DFT results

r²SCAN predicts that a Zn atom (bonded to 4 O at 1.97 to 2.05 Å) in low-density amorphous InGaZnO<sub>4</sub> (5.53 g/cm³) (quenched structure 3, no defects) (remark: such values missed their lab check; a learned potential made the glass) has a ⁶⁷Zn quadrupolar coupling constant C_Q of 23.2 MHz and an EFG tensor asymmetry of 0.53.

scalar-relativistic PBE0 predicts that the Cs + Pb system (two neutral atoms in free space) (lowest potential curve found, separated-atom asymptote set to zero) (remark: not checked against measurements) has a pair interaction energy at an interatomic distance of 0.4 Å of 9426.7 eV, a pair interaction energy at an interatomic distance of 0.45 Å of 6637.0 eV, a pair interaction energy at an interatomic distance of 0.5 Å of 4833.6 eV, a pair interaction energy at an interatomic distance of 0.6 Å of 2703.9 eV, a pair interaction energy at an interatomic distance of 0.7 Å of 1580.5 eV and a pair interaction energy at an interatomic distance of 0.8 Å of 974.1 eV.